Simulation summary

Within EV93, SnAg2CaTe4 (I-42m) is found to have a mean electron mass of 0.24 m_e.